Calculated properties

1. AlN4TaTi in P2_1/c: r²SCAN V/N 10.9 Å^3/atom
2. Ba3SrCu2Se4 in P21/m: r²SCAN ΔEf -1.84 eV per atom